Calculations on Ca2Cd2As2Se (space group R-3m) with G0W0 with spin-orbit coupling yield a calculated VBM–CBM gap of 1.76 eV.
With r²SCAN, we obtain for Ta3Be2Si (space group Fddd) a bulk modulus of 211 GPa.
With r²SCAN, we obtain for MgMo2O7 (space group Pa-3) a calculated density of 3.06 g/cm³, an energy relative to the most stable decomposition products of 18 meV/atom and a cohesion energy of 5.57 eV/atom.
Calculations on Pb6Y2HfSn2Te13 (space group P-1) with HSE yield a calculated VBM–CBM gap of 1.34 eV.
Calculations on CuGa35N36 (space group P3m1) with r²SCAN yield a magnetic moment per atom of 0.00 μ_B/atom.
Calculations on Cu4GeSe4 (space group R3m) with r²SCAN yield a bulk modulus of 54 GPa.
With r²SCAN, we obtain for RhIrP (space group Fm-3m) a bulk modulus of 273 GPa.
With a search for hops corrected in HSE06 (with a learned potential, which alone relaxed some or all structures), we obtain for beta-CrPO4 (ion: Cu, by: interstitial, directions: 1) an E_m (Cu_i, lowest-barrier path, HSE06) of 2.60 eV.